Crystal & Space group & Method & Reflectance at 450 nm [%] & Reflectance at 550 nm [%] & Reflectance at 633 nm [%] & Reflectance at 650 nm [%] \\
\hline
Pt4CuZn8 & Pmm2 & r2SCAN meta-GGA & 52 & 62 & 64 & 64 \\
LuNiH$_{4}$ & Cmcm & r2SCAN meta-GGA & 30 & 28 & 27 & 29 \\